First-principles data

At the DFT-HSE06 level, GaV₄N₂S (space group No. 187) shows a computed band gap of 0.00 eV. According to r2SCAN+U, Cu3V2F12·12H2O (space group P-1) has a computed band gap of 0.53 eV. At the DFT-HSE06 level, Cs₂KCoF₆ (space group No. 71) shows a computed band gap of 4.13 eV. At the DFT-HSE06 level, La₃MgAlTe₇ (space group No. 173) shows a computed band gap of 2.04 eV. At the DFT-HSE06 level, RuNb3(PO4)6 (space group R3) shows a computed band gap of 2.15 eV. At the DFT-r2SCAN level, Y₄Ni₂Zn₃ (space group No. 10) shows a computed band gap of 0.00 eV. According to DFT-HSE06, C₃H₂K₂O₅ (space group No. 14) has a computed band gap of 6.64 eV. According to DFT-HSE06, ZnSn2O5 (space group Cmcm) has a computed band gap of 2.74 eV. At the DFT-HSE06 level, BaAl₂Se₄ (space group No. 87) shows a computed band gap of 3.55 eV. According to DFT-HSE06, Fe₄PdPt₃ (space group No. 47) has a computed band gap of 0.00 eV. According to DFT-HSE06, BaMg2Al2N4 (space group Cm) has a computed band gap of 3.34 eV. According to DFT-HSE06, Ca₄BiSbO (space group No. 107) has a computed band gap of 1.50 eV. At the DFT-HSE06 level, NiSbO4 (space group I41md) shows a computed band gap of 0.64 eV. At the DFT-HSE06 level, pentasodium aluminate (space group No. 59) shows a computed band gap of 4.07 eV. At the DFT-HSE06 level, Ba2RuN2 (space group I4/mmm) shows a computed band gap of 0.26 eV. At the DFT-HSE06 level, RbInTe₂ (space group No. 140) shows a computed band gap of 1.84 eV. At the DFT-HSE06 level, La₂ReO₅ (space group No. 87) shows a computed band gap of 2.13 eV. According to DFT-r2SCAN, VPt₉Ga₂ (space group No. 123) has a computed band gap of 0.00 eV. According to DFT-HSE06, PaO₂F (space group No. 156) has a computed band gap of 4.75 eV. At the DFT-r2SCAN level, LaCo₂Sn₂ (space group No. 12) shows a computed band gap of 0.00 eV. At the DFT-HSE06 level, Li3Al2CrO6 (space group C2/m) shows a computed band gap of 5.71 eV. According to DFT-r2SCAN, Ca2AuP (space group Amm2) has a computed band gap of 0.00 eV. At the DFT-HSE06 level, Fr₂RbScF₆ (space group No. 225) shows a computed band gap of 8.37 eV. At the DFT-HSE06 level, SrCaSmBiO₆ (space group No. 2) (remark: 4f levels left out) shows a computed band gap of 3.63 eV. According to DFT-HSE06, Fe₂TiV₃(PO₄)₆ (space group No. 1) has a computed band gap of 1.54 eV. At the DFT-HSE06 level, In3SnO6 (space group R-3) shows a computed band gap of 0.00 eV. At the DFT-r2SCAN level, Nb₄GaC₂ (space group No. 166) shows a computed band gap of 0.00 eV. At the DFT-HSE06 level, KLiPtCl₆ (space group No. 149) shows a computed band gap of 3.46 eV. According to r2SCAN+U, Mg4VO5 (space group I4/m) has a computed band gap of 2.55 eV. At the DFT-HSE06 level, SrGa₂As₂ (space group No. 10) shows a computed band gap of 0.83 eV. According to DFT-r2SCAN, Ag₂Zn₄Al₃ (space group No. 156) has a computed band gap of 0.00 eV. At the r2SCAN+rVV10 level, Ba₆Sb₂P (space group No. 14) shows a computed band gap of 0.00 eV.